Simulation summary

At the SevenNet-l3i5 (machine-learned potential) level, Ru$_{4}$Mn$_{8}$SiGe$_{3}$ (P$\bar{4}$3m) shows a transverse speed of sound in a polycrystal of 2.055 km/s and an elastic Debye temperature of 297.5 K.
At the r2SCAN level, the AlGaNP(11$\bar{2}$0) surface (P3m1) (5.3 Å slab) shows an ionization potential of 5.63 eV.
According to PBEsol, Ni substituting for Rh in Zr2Rh (I4/mcm) (1 in 8) has a density of states within about 0.4 eV of the Fermi level of 1.223 states/eV per atom.
At the LDA level, an ultrathin sheet of 3R-molybdenum diselenide (R3m) (4-layer) shows a cleavage energy of 0.32 J/m².
According to vdW-DF-C09, the (110) surface of AlTaO4 (I41md) (9.2 Å film) has a computed smallest direct gap of 2.899 eV.
According to r2SCAN, LaLu3O4Cl4 (I4mm) (remark: doubtful: it includes the strain energy of another functional's geometry) has an energy of mixing from LaOCl and LuOCl in the P4/nmm structure of 27.79 meV/atom.
At the PBE+D4 level, the In$_{3}$P$_{2}$Sb(010) surface (Imm2) (13.1 Å slab) shows an electron affinity of 4.15 eV.
At the PBE level, the neutral magnesium vacancy (VMg) (site 1 of 2) in HgZnCd$_{4}$Mg$_{2}$Te$_{8}$ (Imm2) (vs. pure elements, 32 atoms/cell) (remark: doubtful) shows a formation energy of 3.35 eV.
At the LDA level, GaIn$_{2}$Te$_{3}$ (Immm) (remark: without LO-TO splitting) shows a highest zone-center phonon frequency of 127 cm⁻¹.
According to PBEsol, a substitutional manganese impurity at the gallium site (MnGa) (site 2 of 3) in Ga$_{3}$InN$_{4}$ (P3m1) (with 16.7% manganese) has a lattice constant a of 3.265 Å, a lattice constant c of 10.68 Å and a mean distance from the doped site to its 4 nearest neighbours of 1.958 Å.
At the LDA level, the (001) surface of GeSiO4 (P21/c) (7.0 Å film) shows an ionization potential of 7.43 eV.
According to PBEsol, the NiCoFe(010) surface (Imm2) (5.3 Å slab) has a surface energy of 2.80 J/m².